DFT results

An O atom (neighbours Ga at 1.77 Å (which has 4 O), Zn at 1.96 Å (4 O), Zn at 1.97 Å (4 O); 2.96 Å from the defect) at an O vacancy holding one H (charge +1; as H on metal; the missing O was bonded to 2 Ga and 1 Zn; nearest metals Ga at 1.8 Å, Zn at 2.0 Å, Ga at 2.7 Å, Zn at 3.1 Å and Zn at 3.6 Å) in InGaZnO4 (amorphous, low density, 5.24 g/cm³) was studied in HSE06 on r2SCAN geometries (remark: such values missed their lab check; a learned potential made the glass; the sign means little, as η is near 1), where its C_Q (e²qQ/h) of ¹⁷O equals -4.73 MHz and its quadrupole asymmetry parameter η equals 0.95.

Within LAK on r2SCAN geometries, an O atom (bonded to 2 In and 2 Zn; 3.90 Å from the defect) at an O vacancy (charge +2; the missing O was bonded to 1 In and 3 Zn; nearest metals Zn at 2.2 Å, In at 2.3 Å, Zn at 2.5 Å, Zn at 2.5 Å and Zn at 3.4 Å) in a-In–Ga–Zn–O with cation ratio In:Ga:Zn = 3:1:2 (remark: such values missed their lab check; a learned potential made the glass) is found to have a C_Q (e²qQ/h) of ¹⁷O of 2.76 MHz.

Within LAK on r2SCAN geometries, an O atom (bonded to 2 In and 2 Zn; 3.85 Å from the defect) at interstitial H (charge -1; as a hydroxyl; nearest metals Ga at 2.4 Å, In at 2.4 Å, In at 2.7 Å, Ga at 2.9 Å and In at 2.9 Å) in amorphous In-Ga-Zn oxide (In:Ga:Zn = 5:1:3) (remark: such values missed their lab check; a learned potential made the glass; the structure isn't a minimum in HSE06; metals trap two of the electrons, and in HSE06 such forms are almost never as stable as charge +1; includes a lasting rearrangement of the glass) is found to have a C_Q (e²qQ/h) of ¹⁷O of 1.80 MHz.

Within LAK on r2SCAN geometries, an O atom (bonded to 3 In; to 3 In and 1 Ga without the defect; 1.54 Å from the defect) at interstitial H (charge +1; as a hydroxyl; nearest metals Ga at 2.3 Å, Ga at 2.5 Å, In at 2.7 Å, In at 3.1 Å and In at 3.3 Å) in amorphous In-Ga-O with In:Ga = 2:1 (remark: such values missed their lab check; a learned potential made the glass; includes a lasting rearrangement of the glass; the sign means little, as η is near 1) is found to have a C_Q (e²qQ/h) of ¹⁷O of 2.08 MHz.

Within DFT (r2SCAN), an O atom (bonded to 2 In and 2 Zn at 2.05 to 2.37 Å) in amorphous In-Ga-Zn oxide (In:Ga:Zn = 4:2:3) (defect-free, quenched sample 1) (remark: such values missed their lab check; a learned potential made the glass) is found to have a C_Q (e²qQ/h) of ¹⁷O of 2.01 MHz and a quadrupole asymmetry parameter η of 0.25.

An O atom (bonded to 2 In and 1 Ga; 2.76 Å from the defect) at an O vacancy holding one H (charge +1; as H on metal; the missing O was bonded to 1 In and 2 Ga; nearest metals Ga at 1.7 Å, In at 2.2 Å, Ga at 2.4 Å, Ga at 2.7 Å and Ga at 3.5 Å) in amorphous In-Ga-O with In:Ga = 3:1 was studied in DFT (r2SCAN) (remark: such values missed their lab check; a learned potential made the glass), where its C_Q (e²qQ/h) of ¹⁷O equals 4.71 MHz and its quadrupole asymmetry parameter η equals 0.32.

An O atom (bonded to 2 In and 1 Ga; 3.61 Å from the defect) at interstitial H (charge +1; as a hydroxyl; nearest metals In at 2.6 Å, In at 2.8 Å, Ga at 2.8 Å, In at 2.9 Å and Ga at 3.1 Å) in a-In–Ga–Zn–O with cation ratio In:Ga:Zn = 2:1:1 was studied in LAK on r2SCAN geometries (remark: such values missed their lab check; a learned potential made the glass), where its C_Q (e²qQ/h) of ¹⁷O equals 4.14 MHz.

An O atom (bonded to 1 In, 2 Ga and 1 Zn; 2.55 Å from the defect) at an O vacancy holding two H (charge 0; as two H on metals; the missing O was bonded to 3 In; nearest metals In at 2.1 Å, In at 2.1 Å, In at 2.1 Å, Ga at 3.2 Å and Zn at 3.7 Å) in a-In–Ga–Zn–O with cation ratio In:Ga:Zn = 1:2:1 was studied in DFT (r2SCAN) (remark: such values missed their lab check; a learned potential made the glass; the sign means little, as η is near 1), where its C_Q (e²qQ/h) of ¹⁷O equals -2.92 MHz and its quadrupole asymmetry parameter η equals 0.93.

Within HSE06 on r2SCAN geometries, an O atom (bonded to 1 In, 1 Ga and 2 Zn; 3.53 Å from the defect) at interstitial H (charge +1; as a hydroxyl; nearest metals Zn at 2.5 Å, Zn at 2.6 Å, In at 2.8 Å, Zn at 2.8 Å and Zn at 2.9 Å) in amorphous In-Ga-Zn oxide (In:Ga:Zn = 1:1:2) (remark: such values missed their lab check; a learned potential made the glass; the sign means little, as η is near 1) is found to have a C_Q (e²qQ/h) of ¹⁷O of -2.68 MHz.

Within r2SCAN with semicore states, an O atom (bonded to 1 Ga and 3 Zn at 1.88 to 2.28 Å) in amorphous Ga-Zn-O with Ga:Zn = 1:5 (no defects, quench #1) (remark: such values missed their lab check; a learned potential made the glass) is found to have a C_Q (e²qQ/h) of ¹⁷O of 3.38 MHz.

Within LAK on r2SCAN geometries, an O atom (bonded to 3 In and 1 Ga; 3.88 Å from the defect) at an O vacancy holding two H (charge 0; as two H on metals; the missing O was bonded to 4 In; nearest metals In at 2.1 Å, In at 2.2 Å, In at 2.3 Å, In at 2.3 Å and In at 3.4 Å) in a-In–Ga–Zn–O with cation ratio In:Ga:Zn = 10:1:1 (remark: such values missed their lab check; a learned potential made the glass) is found to have a C_Q (e²qQ/h) of ¹⁷O of -2.61 MHz.

An O atom (bonded to 2 Ga and 1 Zn at 1.82 to 2.04 Å) (the higher in coupling of 2 such) in amorphous In-Ga-Zn oxide (In:Ga:Zn = 1:3:6) (defect-free, quenched sample 1) was studied in LAK on r2SCAN geometries (remark: such values missed their lab check; a learned potential made the glass), where its C_Q (e²qQ/h) of ¹⁷O equals 5.15 MHz.

An O atom (neighbours In at 2.13 Å (which has 6 O), In at 2.16 Å (4 O), In at 2.20 Å (5 O), In at 2.57 Å (6 O); 2.88 Å from the defect) at an O vacancy holding one H (charge -1; as H on metal; the missing O was bonded to 3 In; nearest metals In at 2.0 Å, In at 2.0 Å, In at 2.2 Å, In at 3.3 Å and In at 3.8 Å) in amorphous In-Zn-O with In:Zn = 2:1 was studied in LAK on r2SCAN geometries (remark: such values missed their lab check; a learned potential made the glass; the structure isn't a minimum in HSE06; it may ionize in a larger cell; metals trap two of the electrons, and in HSE06 such forms are almost never as stable as charge +1; includes a lasting rearrangement of the glass), where its C_Q (e²qQ/h) of ¹⁷O equals 2.59 MHz and its quadrupole asymmetry parameter η equals 0.78.

Within DFT (r2SCAN), an O atom (bonded to 1 In and 2 Ga at 1.78 to 2.05 Å) in amorphous In-Ga-O with In:Ga = 1:1 (no defects, quench #1) (remark: such values missed their lab check; a learned potential made the glass) is found to have a C_Q (e²qQ/h) of ¹⁷O of -4.28 MHz and a quadrupole asymmetry parameter η of 0.86.

An O atom (bonded to 2 In, 1 Ga and 1 Zn; to 1 In, 1 Ga and 2 Zn without the defect; 3.37 Å from the defect) at an O vacancy (charge +2; the missing O was bonded to 1 In, 1 Ga and 2 Zn; nearest metals Zn at 1.8 Å, In at 2.1 Å, Zn at 2.5 Å, Ga at 2.7 Å and Zn at 3.1 Å) in amorphous In-Ga-Zn oxide (In:Ga:Zn = 2:1:3) was studied in LAK on r2SCAN geometries (remark: such values missed their lab check; a learned potential made the glass; includes a lasting rearrangement of the glass), where its C_Q (e²qQ/h) of ¹⁷O equals -3.36 MHz.

Within r2SCAN with semicore states, an O atom (bonded to 3 In at 2.02 to 2.10 Å) in a-In–Ga–Zn–O with cation ratio In:Ga:Zn = 2:2:1 (no defects, quench #4) (remark: such values missed their lab check; a learned potential made the glass) is found to have a C_Q (e²qQ/h) of ¹⁷O of 4.28 MHz.

An O atom (bonded to 1 In, 1 Ga and 2 Zn at 1.83 to 2.24 Å) in amorphous In-Ga-Zn oxide (In:Ga:Zn = 5:1:6) (defect-free, quenched sample 1) was studied in HSE06 on r2SCAN geometries (remark: such values missed their lab check; a learned potential made the glass), where its C_Q (e²qQ/h) of ¹⁷O equals -2.10 MHz.